crystal, symmetry, method, total magnetic moment per atom [Bohr magnetons per atom]
W4Ta2Hf, No. 12, r²SCAN, 0.00
grossular (Al2Ca3Si3O12), -, r²SCAN, 0.00